Computed values

Formula	Space group	Case	Functional	Remark	²⁹Si HFC A<sub>xx</sub> (principal value of smallest magnitude) [MHz]	²⁹Si principal hyperfine coupling constant (intermediate in magnitude) [MHz]	Largest-magnitude principal value of the ²⁹Si hyperfine tensor [MHz]
Si	-	tantalum interstitial defect (Ta<sub>i</sub>), charge +1, spin 1, about C3v symmetry, nucleus: Si with 4 Si at 2.33 to 2.36 Å, 4.82 Å from the atom with the most spin, mean of 3 alike	HSE	the ground state is unsure; sensitive to the k-mesh; the isotropic part lacks core polarization	-14.5	-14.7	-19.6
4H-SiC	P6<sub>3</sub>mc, No. 186	chromium on the silicon site (Cr<sub>Si</sub>), 4H polytype, charge -2, spin 2, on the quasi-cubic site of Si, about C3v symmetry, nucleus: Si with 4 C at 1.83 to 1.92 Å, 3.09 Å from the atom with the most spin, mean of 3 alike	HSE	the isotropic part lacks core polarization	-8.93	-9.16	-10.4